First-principles data

* titanium chromium carbide (Ti₄CrC₄) [I4/m]: PBEsol net magnetization 0.19 μB per atom
* intermetallic Ti₂Ta [Cmcm], with the lattice vectors of Ti₂V: HSEsol+SOC theoretical bandgap 0.00 eV
* rubidium silver bromide (RbAgBr₂) [P4/nmm]: r²SCAN volumetric mass density 4.277 g cm⁻³, mean nearest-neighbour distance 2.868 Å, lattice parameter along the a axis 5.234 Å, lattice constant c 10.01 Å, mean bond length between the Rb site and its 14 nearest neighbours 3.919 Å
* tantalum oxide (Ta₂O₅) [Pmmn], uniaxial strain ε = -1.5% along [010]: r²SCAN longest O–X distance (X = first-shell neighbor) 2.171 Å, avg. transverse strain εT 0.529 %
* HfCo3Al2 [P4/mmm]: PBEsol compression modulus 185 GPa
* TaTi2MoP4 [Pmm2]: r2SCAN+D3(BJ)-ATM heat of formation -1.03 eV per atom
* InAl₄P₃As₂ [R3m]: PET-OMAD-S+D3(BJ) (machine-learned potential) frequency of the lowest Γ-point optical mode (negative values denote imaginary frequencies) 42.51 cm-1
* beryllium telluride (BeTe) [Cmc2₁]: HSE06 theoretical bandgap 2.92 eV; vs expt.: BeTe (F-43m): band gap = 2.8 eV
* intermetallic Ba₂Ca₆Zn₃Ag [I4mm]: HSE06 D(E) averaged from about 0.4 eV below to about 0.4 eV above EF 0.736 states/eV per atom, energy relative to the composition-weighted average of BaCa₃Zn₂ and BaCa₃Ag₂ in their P4mm forms 0.221 meV/atom
* chalcopyrite CdSiAs₂ [I-42d], -1% (100) biaxial strain: HSE06 lattice constant c 10.85 Å, volumetric mass density 5.077 g cm⁻³, mean nearest-neighbour distance 2.428 Å, minimum first-shell coordination distance d_min of Cd 2.643 Å, longest Cd–X distance (X = first-shell neighbor) 2.645 Å, strain perpendicular to the (100) plane 0.968 %; vs expt.: unstrained CdSiAs2 (chalcopyrite, I-42d): a = 5.884, c = 10.882 Å (298 K), density = 5.12 g/cm³ (X-ray density, X-ray diffraction)
* MnCoRuSn [Pmmm]: SCAN+rVV10 (remark: doubtful: it includes the strain energy of another functional's geometry) energy relative to the composition-weighted average of MnCo₂Sn and MnRu₂Sn in their P4/mmm forms 24.61 meV/atom
* Hf₂B₃C [Imm2], with the lattice vectors of Y₂B₃C: PBEsol D(E) averaged from about 0.2 eV below to about 0.2 eV above EF 0.348 states/eV per atom